| compound | space group | case | functional | result |
|---|---|---|---|---|
| Ru2YCP | Cmcm, No. 63 | - | r2SCAN | unit cell dimension a 3.775 Å; b-axis length 10.97 Å; c-axis length 7.028 Å; theoretical density 7.620 g/cm³; average nearest-neighbor distance 2.120 Å; separation of the closest pair of atoms 1.853 Å |
| B2 RuTi | - | Gd_Ti defect, substitution level 1/16 | PBEsol | unit cell dimension a 3.068 Å; mean dopant-site bond length (CN = 8) 2.743 Å; relative variation of the volume per atom 2.097 % |
| GaIr2Mn | Fm-3m, No. 225 | Fe_Mn defect, substitution level 1/8 | r2SCAN | unit cell dimension a 6.045 Å; mean dopant-site bond length (CN = 8) 2.594 Å; relative variation of the volume per atom -0.032 % |
| ordered AlTa0.5Nb0.5O4 | Cm, No. 8 | N_O defect (site 8 of 8), with 6.25% nitrogen | HSE06 | unit cell dimension a 12.06 Å; b-axis length 3.788 Å; c-axis length 6.497 Å; mean dopant-site bond length (CN = 4) 2.065 Å; relative variation of the volume per atom 0.734 % |
| WC-type niobium mononitride | - | Zn_Nb defect, with 5.56% zinc | r2SCAN | unit cell dimension a 2.957 Å; c-axis length 2.860 Å; mean dopant-site bond length (CN = 6) 2.306 Å; relative variation of the volume per atom -0.280 % |
| nickel monoboride | Cmcm, No. 63 | O_B defect, with 12.5% oxygen | r2SCAN | unit cell dimension a 3.114 Å; b-axis length 7.477 Å; c-axis length 2.847 Å; mean dopant-site bond length (CN = 2) 1.454 Å; relative variation of the volume per atom 4.723 % |
| M'-gadolinium orthotantalate | - | Ti_Gd defect, substitution level 1/4 | PBEsol | unit cell dimension a 5.077 Å; b-axis length 5.562 Å; c-axis length 5.253 Å; mean dopant-site bond length (CN = 8) 2.371 Å; relative variation of the volume per atom -1.388 % |
| Sc4Ag2MgCu | Amm2 | - | r2SCAN | unit cell dimension a 4.766 Å; b-axis length 6.890 Å; c-axis length 9.684 Å; theoretical density 5.048 g/cm³; average nearest-neighbor distance 2.858 Å; Cu–neighbour distance averaged over the 6 closest atoms 2.855 Å |